Within RPA@r2SCAN, tetragonal MoTa5W2 in P4/mmm, no. 123 is found to have an enthalpy of mixing ΔH_mix from the Fm-3m end members WMo3 and WTa3 of -40.46 meV atom⁻¹.